DFT results

r²SCAN run on K2TaCl6 (space group Fm-3m), +1% biaxial strain in the (110) plane, other dimensions held finished: density of states within about 0.2 eV of the Fermi energy = 1.024 states/eV per atom, energy difference ΔE with respect to the unstrained lattice = 0.425 meV per atom, mean in-plane stress (negative in compression) = 0.396 GPa